First-principles data

| Formula | Symmetry | Case | Method | Remark | Result |
|---|---|---|---|---|---|
| hexagonal niobium disilicide | P6_222, No. 180 | unsupported Ø 1.18 nm nanowire with [2-1-10] axial orientation, made, 36 atoms per repeat, as Nb12Si24 | RPBE on rescaled r2SCAN geometries | not checked against measurements; partly reconstructed from the ideal cut | excess energy over the bulk crystal (0 K) 0.642 eV/atom; excess energy per nominal surface area (0 K) 2.04 J/m² |
| hexagonal cobalt | P6_3/mmc, No. 194 | unsupported Ø 1.52 nm nanowire with [2-1-10] axial orientation, made, 43 atoms per repeat | RPBE on rescaled PBEsol geometries | not checked against measurements | excess energy over the bulk crystal (0 K) 0.385 eV/atom; excess energy per nominal surface area (0 K) 2.16 J/m² |
| cubic tantalum mononitride | Fm-3m, No. 225 | freestanding (110) thin film (t = 1.09 nm), 7 atomic layers | PBEsol on rescaled r2SCAN geometries | not checked against measurements | excess energy over the bulk crystal (0 K) 0.273 eV/atom; excess energy per nominal surface area (0 K) 2.26 J/m² |
| Al3Ti | I4/mmm | free-standing 1.83 nm thick (101) film, D022 structure, 21 atomic layers, both faces Al-terminated and cut 0.87 Å above the next Al layer | r2SCAN | not checked against measurements | excess energy over the bulk crystal (0 K, surplus atoms referred to Al metal) 0.175 eV/atom; excess energy per nominal surface area (0 K, surplus atoms referred to Al metal) 1.65 J/m² |